{"formula": "clean 2×1-reconstructed Si(001) surface", "case": "band of the Ge-Si stretch of SiH2 bonded to C and Ge (one mode per cell) at the reacting site after the step SiH3CH3(g) → SiH2CH3* + H* (at neighbouring atoms of two dimers in one row (bare Ge and bare Ge)), 2.4 nm² supercell", "xc": "rev-vdW-DF2", "remark": "the product may have lower forms", "harmonic vibrational frequency [1/cm]": 337}
{"formula": "4H-silicon carbide", "case": "H in an interstitial position neighboring C-site O, 4H polytype, charge -1, C1 symmetry, local vibrational mode: the 2nd highest of 4, a bend or wag of H across its bonds to Si and Si", "xc": "RPBE at r2SCAN's lattice", "harmonic frequency [1/cm]": 1316}
{"formula": "α-quartz silicon dioxide", "case": "O vacancy neighboring Si-site B, charge 0, C1 symmetry, local vibrational mode: the 3rd highest of 4, in a phonon gap", "xc": "r2SCAN", "remark": "its lab check passed, but had no case like this", "harmonic frequency [1/cm]": 927, "harmonic wavenumber ν̃ after ¹¹B → ¹⁰B isotope substitution of the defect boron atom [1/cm]": 934}
{"formula": "hydroxylated α-Al₂O₃(0001) surface with 15.3 bridging OH groups per nm²", "case": "band of the O-H stretch of OH bonded to two Al (the higher in wavenumber of 2 such; 2 modes per cell) at the reacting site before the step O-H* + Hf(MeCp)2Me(OMe) → O-Hf(MeCp)2(OMe)* + CH4, 1.4 nm² supercell", "xc": "rev-vdW-DF2", "remark": "such values missed their lab check in r2SCAN+rVV10", "intensity-weighted band centre (harmonic) [1/cm]": 3732}
{"formula": "beta-silicon nitride", "case": "Si-site Ti neighboring Si-site Mg, charge -2, C1 symmetry, local vibrational mode: the 2nd highest of 4, mostly of atoms other than the defect's Mg", "xc": "HSE06 at r2SCAN's lattice", "remark": "may lie within the host's longitudinal optical band", "harmonic frequency [1/cm]": 1193}
{"formula": "bixbyite indium(III) oxide", "case": "O vacancy neighboring O-site N, charge +1, C1 symmetry, local vibrational mode: the only one", "xc": "r2SCAN", "remark": "its lab check passed, but had no case like this", "harmonic frequency [1/cm]": 678, "harmonic vibrational frequency with the defect's ¹⁴N replaced by ¹⁵N [1/cm]": 660}
{"formula": "monoclinic zirconium dioxide", "sg": "#14", "case": "H in an interstitial position neighboring O-site N, charge +2, at a 3-fold site of O, C1 symmetry, local vibrational mode: the 2nd highest of 3, a bend or wag of H across its bond to N", "xc": "RPBE at r2SCAN's lattice", "harmonic frequency [1/cm]": 1414}
{"formula": "amorphous Si₂N₂O surface carrying 1.7 × 10¹⁴ NH₂, 3.4 × 10¹⁴ OH and 3.4 × 10¹⁴ NH per cm²", "case": "band of the Si-O stretch of OH bonded to Si (mixed with the motion of the slab's own bonds; the higher in wavenumber of 2 such; 3 modes per cell), 1.2 nm² supercell", "xc": "r2SCAN+rVV10", "remark": "such values missed their lab check in r2SCAN+rVV10; one small patch, and a learned potential made the glass", "intensity-weighted band centre (harmonic) [1/cm]": 958}
{"formula": "amorphous HfO2 with 6.7 F per nm²", "case": "band of the Hf-F stretch of F bonded to two Hf (mixed with the skeletal bend at Hf bonded to four F and three O; 2 modes per cell), 1.2 nm² cell", "xc": "rev-vdW-DF2", "remark": "such values missed their lab check in r2SCAN+rVV10; one small patch, and a learned potential made the glass; less sure, as it couples to atoms that were held", "intensity-weighted band centre (harmonic) [1/cm]": 450}
{"formula": "c-boron nitride", "case": "H in an interstitial position, charge +1, Cs symmetry, local vibrational mode: the highest of 2, mainly a stretch of N-H", "xc": "HSE06 at r2SCAN's lattice", "remark": "rough, as the stretch pulls hard on its neighbours", "harmonic frequency [1/cm]": 3542}
{"formula": "gaseous CHI2⁺", "case": "singlet, cation of: diiodomethyl radical", "xc": "ωB97X-D3(BJ)", "harmonic frequency ω_1 (of 6 modes, lowest first) [1/cm]": 148, "harmonic frequency ω_2 (of 6 modes, lowest first) [1/cm]": 583, "harmonic frequency ω_3 (of 6 modes, lowest first) [1/cm]": 763, "harmonic frequency ω_4 (of 6 modes, lowest first) [1/cm]": 841, "harmonic frequency ω_5 (of 6 modes, lowest first) [1/cm]": 1220, "harmonic frequency ω_6 (of 6 modes, lowest first) [1/cm]": 3197}
{"formula": "gaseous SbH2F⁻", "case": "doublet, anion of: fluorodihydridoantimony", "xc": "ωB97X-D3(BJ)", "harmonic frequency ω_1 (of 6 modes, lowest first) [1/cm]": 296, "harmonic frequency ω_2 (of 6 modes, lowest first) [1/cm]": 303, "harmonic frequency ω_3 (of 6 modes, lowest first) [1/cm]": 503, "harmonic frequency ω_4 (of 6 modes, lowest first) [1/cm]": 908, "harmonic frequency ω_5 (of 6 modes, lowest first) [1/cm]": 1538, "harmonic frequency ω_6 (of 6 modes, lowest first) [1/cm]": 1927}
{"formula": "cubic BAs", "sg": "F-43m", "case": "interstitial H next to interstitial H, charge 0, C3v symmetry, local vibrational mode: the 3rd highest of 6, a bend or wag of H across its bond to B, 2-fold degenerate", "xc": "r2SCAN", "remark": "the cell may be too small", "harmonic frequency [1/cm]": 1139, "ω_harm (64-site cell, 1 k-point) [1/cm]": 1117, "harmonic wavenumber with deuterium substituted for both of the defect's hydrogen atoms [1/cm]": 818}